## Sr₂HfSnO₆ [P4/mmm, No. 123]
r²SCAN results
remark: doubtful
reciprocal of the direction-averaged inverse hole effective mass: 1.293 mₑ

## Zr₂TiS₃Se₃ [P3m1, No. 156]
LDA results
mean atomic volume: 21.1 Å3/atom